Calculated properties

When the (110) surface plane of cubic Ag3P6Si3Sn2 (I-43m, #217) is calculated with HSE06, as a correction to r2SCAN+rVV10 (remark: a learned potential puts a cut that couldn't be used 0.14 J/m² lower), the ionisation energy by HSE06 at the most stable face is 5.13 eV and the electron affinity by HSE06 is 4.65 eV.
When the (11-20) surface of Ge3TeSe2 (P3m1) is calculated with HSE06, as a correction to r2SCAN+rVV10 (remark: a learned potential puts a cut that couldn't be used 0.07 J/m² lower), the ionisation energy by HSE06 at the most stable face is 4.73 eV and the electron affinity by HSE06 is 4.07 eV.
We ran HSE06, as a correction to r2SCAN+rVV10 on the (111) surface plane of cubic HoO6Y3 (Ia-3, #206) (remark: 4f levels left out) and found that its ionisation energy by HSE06 at the most stable face is 6.90 eV and its electron affinity by HSE06 is 1.30 eV.
We ran HSE06, as a correction to r2SCAN+rVV10 on the (010) surface plane of orthorhombic MgO2Rb2 (Ibam, #72) (remark: about 0.9 eV less on a face of like energy) and found that its ionisation energy by HSE06 at the most stable face is 3.10 eV and its electron affinity by HSE06 is -1.01 eV.
We ran HSE06, as a correction to r2SCAN+rVV10 on the (110) surface plane of orthorhombic GePbS2 (Pmc21, #26) and found that its ionisation energy by HSE06 at the most stable face is 4.99 eV and its electron affinity by HSE06 is 3.48 eV.
We ran HSE06, as a correction to r2SCAN+rVV10 on the (001) surface of GaPSe2S2 (P222) and found that its ionisation energy by HSE06 at the most stable face is 6.04 eV and its electron affinity by HSE06 is 3.50 eV.
We ran HSE06, as a correction to r2SCAN+rVV10 on the (100) surface plane of monoclinic FInO3Te (P21/c, #14) and found that its ionisation energy by HSE06 at the most stable face is 7.77 eV and its electron affinity by HSE06 is 3.34 eV.
When the (102) surface plane of tetragonal BeCd3S4 (I-42m, #121) is calculated with HSE06, as a correction to r2SCAN+rVV10, the ionisation energy by HSE06 at the most stable face is 6.72 eV and the electron affinity by HSE06 is 3.90 eV.